Simulation summary

Formula & Space group & Theory & Formation enthalpy [eV/atom] \\
\hline
Bi3AsSe3Te3 & R3m, no. 160 & r2SCAN+rVV10 & -0.3 \\